First-principles data

According to DFT (r2SCAN), HfCaS$_3$ (Pnma) has a rms displacement along one axis at 0 K (Ca) of 0.056 Å, a rms displacement along one axis at 0 K (Hf) of 0.033 Å and a rms displacement along one axis at 0 K (S) of 0.053 Å.
According to r2SCAN+rVV10, In$_2$MgTe$_4$ (I$\bar{4}$) has a rms displacement along one axis at 0 K (Mg) of 0.063 Å, a rms displacement along one axis at 0 K (In) of 0.044 Å and a rms displacement along one axis at 0 K (Te) of 0.043 Å.